* CaGa4P4S [R3m]: r2SCAN heat of formation -0.75 eV/atom
* CuHfSc2 [P4/mmm]: MACE-MPA-0 (machine-learned potential) heat of formation -0.12 eV/atom